Computed values

Q: What does PBEsol+DMFT give for a neutral Zn-on-Mn antisite in MnZnF4 (Pnc2) (24-atom cell) (remark: not the ground state)?
A: The highest long-lived on-site d-electron moment in the paramagnetic (PM) phase is 4.923 Bohr magnetons and the maximum short-time (τ = 0) d-shell moment is 4.931 Bohr magnetons.

Task: estimate the PBEsol+DMFT result for substitutional Mo on the vanadium site (Mo(V)) in Ga2O4V (No. 74) (sublattice concentration 1/4).
Answer: highest long-lived on-site d-electron moment in the paramagnetic (PM) phase 2.906 Bohr magnetons and maximum short-time (τ = 0) d-shell moment 2.988 Bohr magnetons

Q: What does PBEsol+DMFT give for a neutral Te-on-Mo antisite defect (Te(Mo)) (site 2 of 3) in MnMo6Te6 (No. 12) (26-atom simulation cell) (remark: not the ground state)?
A: The highest long-lived on-site d-electron moment in the paramagnetic (PM) phase is 4.094 Bohr magnetons and the maximum short-time (τ = 0) d-shell moment is 4.157 Bohr magnetons.

Q: What does PBEsol+DMFT give for the neutral Mo vacancy (V(Mo)) in MoSe2Te4W2 (No. 156) (36-atom simulation cell)?
A: The highest long-lived on-site d-electron moment in the paramagnetic (PM) phase is 0.153 Bohr magnetons and the maximum short-time (τ = 0) d-shell moment is 1.799 Bohr magnetons.